Within HSE, a (010) film of MgIn3Sn2 (about 14 Å thick (on the ordered crystal's own axes)) is found to have a work function of 4.15 eV.